Simulation summary

Within r²SCAN, Tc3YB2 [P6/mmm, no. 191] is found to have a G of 68.9 GPa and an E-modulus of 186 GPa.
Within Boltzmann equation in PET-MAD, on a structure that the potential relaxed and DFT didn't, Ca3SbN [Pm-3m] (temperature: 300) is found to have an average phonon thermal conductivity at 300 K from Boltzmann transport with an ML potential of 6.56 W m⁻¹ K⁻¹, a κph at 300 K along the most thermally conductive direction, from the BTE using a machine learning potential (MLP) of 6.56 W m⁻¹ K⁻¹, a lattice thermal conductivity along the least conductive direction at 300 K (BTE, machine-learned potential) of 6.56 W m⁻¹ K⁻¹, a ratio of maximum to minimum directional lattice thermal conductivity at 300 K from the Boltzmann transport equation with a machine learning interatomic potential of 1.00, a mean phonon thermal conductivity κph at 300 K for isotopically pure material (Boltzmann transport, machine-learned force field) of 6.67 W m⁻¹ K⁻¹ and a mean relative phonon linewidth at 300 K (BTE, machine-learning potential) of 1.58 %.
Within r2SCANh, Mg6Nb5O21P [Pc, no. 7] is found to have a calculated band-gap energy of 5.27 eV.
FeSbO4 [P2/c] was studied in HSE, where its calculated band-gap energy equals 3.67 eV.
W7HfO24 [P-1, no. 2] was studied in r2SCAN+U, where its enthalpy of formation equals -2.21 eV atom⁻¹.
A neutral vacancy on the oxygen sublattice (VO) in FeGa7BAs9O36 [P1, no. 1] (O-rich) was studied in r2SCAN+U, where its E_f equals 2.55 eV.
Within r2SCAN+rVV10, a neutral vacancy on the tungsten sublattice (VW) in W3CsS7 [C2, no. 5] (W-rich) is found to have an E_f of 3.44 eV.
Within r²SCAN, Ca6Au2Si9 [Fmmm] is found to have an enthalpy of formation of -0.60 eV atom⁻¹.
Within r2SCAN+rVV10, Ca8Sr3Ba5Si8 [Pm, no. 6] is found to have an enthalpy of formation of -0.55 eV atom⁻¹.
Within HSE06+D3, W2LuSiS7 [P312, no. 149] is found to have a calculated minimum direct band gap of 1.48 eV, a calculated Eg (with SOC) of 1.21 eV, a ρ of 6.07 g/cm^3 and an energy above the lowest-energy combination of other phases of 58 meV atom⁻¹.
BiRaLiTe3 [Cmcm, no. 63] was studied in r2SCAN+rVV10, where its bulk elastic modulus equals 35 GPa.
Within r²SCAN, CuF [P3121] is found to have a net magnetization of 0.00 μB per atom.
IrNi13O14 [R-3, no. 148] was studied in r2SCAN+U, where its enthalpy of formation equals -1.07 eV atom⁻¹.
Within r²SCAN, SnB2O4 [R-3] is found to have a G of 18 GPa and an E-modulus of 37 GPa.
IrZr [Pmma, no. 51] was studied in r²SCAN, where its bulk elastic modulus equals 195 GPa.
Within r²SCAN, PbC2O6 [P2_1/c, no. 14] is found to have a bulk elastic modulus of 37 GPa.
Sr4ZrIr2O9 [P321] was studied in r²SCAN, where its enthalpy of formation equals -2.52 eV atom⁻¹.
Within r²SCAN, the (001) facet of RhNi2Y3As3 [Cmcm, no. 63] (no spin) is found to have a specific surface energy of 1.62 J/m^2.
CuMgBeAlS4 [Pc] was studied in r2SCAN, averaged at 300 K, over all directions, where its average hole effective mass equals 4.75 m0.
The (010) surface of BiAsO3 [P-1] was studied in r²SCAN, where its specific surface energy equals 0.15 J/m^2.
Within GGA-PBEsol, AuTaTiN [P-3m1, no. 164] is found to have a calculated band-gap energy of 0.00 eV.
The (11-20) facet of Sn5Ga3Ir8Ta8Li3 [R3m, no. 160] was studied in r²SCAN, where its work function φ equals 4.19 eV.
BaYPt2 [Pmmn] was studied in r²SCAN, where its net magnetization equals 0.00 μB per atom.
Sr3GeN3 [R-3, no. 148] was studied in r²SCAN, where its ρ equals 4.73 g/cm^3, its energy above the lowest-energy combination of other phases equals -2 meV atom⁻¹ and its cohesive energy per atom equals 4.18 eV atom⁻¹.
ThAl2SrO6 [P4/mmm, no. 123] was studied in r²SCAN, where its calculated band-gap energy equals 4.41 eV.
Within band alignment in G0W0 (on r2SCAN's bands), the (11-20) facet of Ta3HgCaTl3O14 [R-3m, no. 166] (remark: from the mean of two faces 0.5 eV apart; a learned potential puts a cut that couldn't be used 0.10 J/m² lower) is found to have an ionization energy (G0W0) of 8.22 eV and an electron affinity χ of the lowest-energy surface from G_0W_0 of 6.17 eV.
The (10-1) facet of La2B4O9 [P-1, no. 2] was studied in r²SCAN, where its specific surface energy equals 0.78 J/m^2.
Within r²SCAN, Cu4NiBa5 [Cmcm, no. 63] is found to have a ρ of 4.79 g/cm^3, an energy above the lowest-energy combination of other phases of 66 meV atom⁻¹, a cohesive energy per atom of 3.01 eV atom⁻¹ and an electronic density of states at the Fermi level N(EF) of 0.77 per eV per atom.
Within r²SCAN, PbInTi2 [P4/mmm, no. 123] is found to have a volume of 20.3 Å3/atom.
AuPr18Cs17S36 [P3m1, no. 156] was studied in HSEsol, where its ρ equals 4.61 g/cm^3 and its energy above the lowest-energy combination of other phases equals 11 meV atom⁻¹.
InBrCl2 [C2/c, no. 15] was studied in r2SCAN+rVV10, where its vertical energy gap from the conduction band edge to the next band up equals 0.26 eV, its smallest energy separation to the next band among states near the valence band maximum equals 0.00 eV, its hole effective mass in the lightest direction equals 2.24 m0, its maximum eigenvalue of the hole effective-mass tensor equals 11.13 m0, its energy separation between the VBM and the opposite-spin valence band edge equals 0.00 eV and its VB1–VB2 splitting at the VBM equals 0.03 eV.
Within r²SCAN, Ta2Se [P4/nmm, no. 129] is found to have a bulk elastic modulus of 65 GPa.